{"formula": "ZrFe6Sn6", "sg": "P6/mmm", "case": "(0001) surface", "xc": "r2SCAN", "remark": "on (0001), C next to Fe, O to Fe and Sn", "adsorption energy ΔE_ads of CO2 dissociated into neighboring fragments, calculated with r2SCAN [eV]": -0.01}
{"formula": "trigonal tin selenide (Sn2Se3)", "sg": "P-3m1", "case": "(0001) surface plane", "xc": "r2SCAN", "remark": "on (0001), C nearest to Se, O to Se and Sn", "adsorption energy ΔE_ads of CO2 dissociated into neighboring fragments, calculated with r2SCAN [eV]": 2.77}
{"formula": "tetragonal PrIn2Sn intermetallic", "sg": "P4/mmm", "case": "(111) surface plane", "xc": "r2SCAN", "remark": "on (111), C nearest to In, O to In and Pr", "adsorption energy ΔE_ads of CO2 dissociated into neighboring fragments, calculated with r2SCAN [eV]": 0.13}
{"formula": "trigonal BaInBi intermetallic", "sg": "P3m1", "case": "(11-20) surface plane", "xc": "r2SCAN", "remark": "on (11−20), C next to Ba, O to Ba and In", "adsorption energy ΔE_ads of CO2 dissociated into neighboring fragments, calculated with r2SCAN [eV]": 0.06}
{"formula": "trigonal Pt3SnBi5 intermetallic", "sg": "P31m", "case": "(0001) surface plane", "xc": "r2SCAN", "remark": "on the Sn side of (0001), C nearest to Bi, O to Bi and Sn", "adsorption energy ΔE_ads of CO2 dissociated into neighboring fragments, calculated with r2SCAN [eV]": 2.06}
{"formula": "rhombohedral La2Zn12Al5 intermetallic", "sg": "R-3m", "case": "(10-11) surface plane", "xc": "r2SCAN", "remark": "on (10−11), C next to La, O to Al and La", "adsorption energy ΔE_ads of CO2 dissociated into neighboring fragments, calculated with r2SCAN [eV]": -0.95}
{"formula": "cubic ZrNi4Sn intermetallic", "sg": "F-43m", "case": "(100) surface plane", "xc": "r2SCAN", "remark": "on (100), C next to Ni, O to Zr", "adsorption energy ΔE_ads of CO2 dissociated into neighboring fragments, calculated with r2SCAN [eV]": -1.39}
{"formula": "orthorhombic La3Co2TlSn6 intermetallic", "sg": "Cmmm", "case": "(151) surface plane", "xc": "r2SCAN", "remark": "on (151), C next to Co and La, O to La and Sn", "adsorption energy ΔE_ads of CO2 dissociated into neighboring fragments, calculated with r2SCAN [eV]": -2.40}